Calculations on the (001) surface of pyrite-type SiP2 (Pa-3) (11.4 Å film) with PBEsol yield an electronic density of states near the Fermi level (within about 0.2 eV) of 0.105 states/eV per atom.
With HSE06@PBE, we obtain for an In substitutional on Ga in tetragonal KGaF4 (potassium gallium fluoride) (I-4m2, No. 119) (1 in 5) a calculated maximum bandgap in the neighbourhood of the Fermi energy of 7.188 eV and a calculated E_LUMO − E_HOMO of 7.188 eV.
With PBEsol, we obtain for the (001) surface of rock-salt InN (Fm-3m) (4.7 Å film) (remark: doubtful) a workfunction of 4.33 eV.
Calculations on neutral Te on the Zn site in rhombohedral Ge2SiTe2Zn (R3m, No. 160) (24-atom cell, from the pure elements) with LDA (remark: doubtful: it includes the strain energy of another functional's geometry) yield a ΔEf of 0.98 eV.
With PBEsol, we obtain for the (010) surface of HfTiO4 (P21/m) (5.5 Å film) (remark: doubtful: it includes the strain energy of another functional's geometry) a γ_surf of 1.10 J m⁻².
Calculations on a two-dimensional crystal of trigonal ClPZr (P3m1, No. 156) (1 layer) with HSE06@PBE (remark: doubtful) yield a CBM depth below vacuum of 3.31 eV.
Calculations on the (11-20) face of trigonal TaWC (tantalum tungsten carbide) (P3m1, No. 156) (6.1 Å film) with PBEsol yield a workfunction of 4.07 eV.
With HSE06, we obtain for a two-dimensional crystal of ordered Sb2Se1.5Te1.5 (remark: doubtful) a CBM depth below vacuum of 3.92 eV.
With PBE, we obtain for the (100) surface of CsPbBr3 (I4/mcm) (12.5 Å film) a γ_surf of 0.11 J m⁻².
With r2SCAN, we obtain for the neutral Bi self-interstitial in cubic NaBiF6 (sodium bismuth fluoride) (Fm-3m, No. 225) (32-atom cell) (remark: doubtful) a net magnetic moment of the simulation cell (spin only) of 0.249 μ_B and a largest single-site spin moment (m_max) of 0.015 μ_B.
Calculations on the (11-20) surface of Hf4C3N (R-3m) (6.5 Å film) with PBE yield an electronic density of states near the Fermi level (within about 0.2 eV) of 0.318 states/eV per atom.
With PBEsol, we obtain for the (001) surface of HfGeO4 (I41/a) (10.5 Å film) a calculated Eg of 3.73 eV.